[r2SCAN] OsSrNa2O5 [Immm]: formation energy = -1.9 eV/atom